First-principles data

1. orthorhombic cadmium titanium oxide (Pnma): r2SCAN meta-GGA energy above the convex hull 27 meV per atom, cohesive energy per atom 5.38 eV/atom, D_calc 6.30 g/cm^3 [experiment: density = 6.5 g/cm³ (orthorhombic, 298 K)]
2. SrLaNiTaO6 (F-43m): r2SCAN+U energy above the convex hull 49 meV per atom, D_calc 7.44 g/cm^3, formation energy with SOC -3.057 eV/atom